Task: estimate the ωB97M-V//ωB97X-D3(BJ) result for the gas-phase dissociation SeCl(NEtMe)⁻ (in loosely held pieces) → Se(NEtMe) + Cl⁻ (remark: not checked against measurements).
Answer: reaction energy for dissociation at 0 K 0.66 eV

Q: What does ωB97M-V//ωB97X-D3(BJ) give for the gas-phase dissociation Ir(C5Me5)(CO)⁺ → Ir(C5Me5) + CO⁺ (remark: not checked against measurements; a ground state's spin is unsure)?
A: The reaction energy for dissociation at 0 K is 10.88 eV.

Task: estimate the ωB97M-V//ωB97X-D3(BJ) result for the gas-phase reaction SnCl2(NH2)2⁻ → SnCl(NH2)2 + Cl⁻ (remark: not checked against measurements).
Answer: reaction energy for dissociation at 0 K 1.78 eV

Q: What does ωB97M-V//ωB97X-D3(BJ) give for the gas-phase dissociation SnMe3(vinyl)⁺ → SnMe2(vinyl) + CH3⁺ (remark: not checked against measurements)?
A: The reaction energy for dissociation at 0 K is 4.13 eV.

Q: What does ωB97M-V//ωB97X-D3(BJ) give for the splitting of HfCl2(OH)⁺ in vacuum into neutral HfCl2 and the OH cation (remark: not checked against measurements)?
A: The reaction energy for dissociation at 0 K is 11.19 eV.

Task: estimate the ωB97M-V//ωB97X-D3(BJ) result for the gas-phase dissociation GeMe3Br⁻ (in loosely held pieces) → GeMe2Br⁻ + CH3 (remark: not checked against measurements; the ion is at best metastable; a dipole-bound anion wouldn't show in this basis).
Answer: reaction energy for dissociation at 0 K 1.08 eV

Task: estimate the ωB97M-V//ωB97X-D3(BJ) result for the gas-phase reaction CuCl(C2H4)⁻ → Cu(C2H4) + Cl⁻ (remark: not checked against measurements).
Answer: reaction energy for dissociation at 0 K 2.05 eV

Q: What does ωB97M-V//ωB97X-D3(BJ) give for the gas-phase dissociation BH2(NH3)⁺ → BH(NH3) + H⁺ (remark: not checked against measurements; a ground state's spin is unsure)?
A: The reaction energy for dissociation at 0 K is 11.99 eV.

Q: What does ωB97M-V//ωB97X-D3(BJ) give for the gas-phase dissociation styrene⁺ → Ph + C2H3⁺ (remark: not checked against measurements)?
A: The reaction energy for dissociation at 0 K is 5.14 eV.

Task: estimate the ωB97M-V//ωB97X-D3(BJ) result for the gas-phase dissociation CuCl(N2)⁺ → Cu(N2) + Cl⁺ (remark: not checked against measurements; a ligand is only loosely held, with no true bond).
Answer: reaction energy for dissociation at 0 K 7.90 eV

Q: What does ωB97M-V//ωB97X-D3(BJ) give for the gas-phase dissociation TeMe(vinyl)⁻ (in loosely held pieces) → Te(vinyl) + CH3⁻ (remark: not checked against measurements; the ion is at best metastable)?
A: The reaction energy for dissociation at 0 K is 1.94 eV.

Q: What does ωB97M-V//ωB97X-D3(BJ) give for the gas-phase dissociation Al(allyl)Me2⁺ → AlMe2 + allyl⁺ (remark: not checked against measurements)?
A: The reaction energy for dissociation at 0 K is 3.28 eV.

Task: estimate the ωB97M-V//ωB97X-D3(BJ) result for the gas-phase reaction HfHCl3⁻ → HfCl3⁻ + H (remark: not checked against measurements).
Answer: reaction energy for dissociation at 0 K 2.94 eV

Q: What does ωB97M-V//ωB97X-D3(BJ) give for the gas-phase reaction LaCl3(PH3)⁻ → LaCl2(PH3)⁻ + Cl (remark: not checked against measurements; a ground state's spin is unsure)?
A: The reaction energy for dissociation at 0 K is 5.59 eV.

Q: What does ωB97M-V//ωB97X-D3(BJ) give for the gas-phase dissociation EtC≡CEt⁺ → CH3CH2CC⁺ (rearranged) + C2H5 (parent molecule: 3-hexyne) (remark: not checked against measurements)?
A: The reaction energy for dissociation at 0 K is 3.96 eV.

Task: estimate the ωB97M-V//ωB97X-D3(BJ) result for the gas-phase dissociation AsCl2(NEtMe)⁺ → AsCl2 + NEtMe⁺ (rearranged) (remark: not checked against measurements; the ion is at best metastable).
Answer: reaction energy for dissociation at 0 K -0.60 eV